Calculated properties

HSE06 predicts that Cu4BeZnGe2Se6Te2 [Pm] (-1.6% biaxial strain in the (001) plane) has a theoretical min. direct gap of 0.530 eV.

evGW@r²SCAN predicts that monoclinic AgCdAlTe3 [No. 8] (+1.6% biaxial strain parallel to (001), zero out-of-plane strain) has a theoretical min. direct gap of 1.540 eV.

HSE06 gives monoclinic Cd2Hg2Zn4SeS7 [No. 6] (shear strain of +4.5% between the [010] and [001] directions) a theoretical min. direct gap of 1.718 eV.

rev-vdW-DF2 gives trigonal ordered WSe1.5Te0.5 [No. 156] a theoretical min. direct gap of 1.128 eV.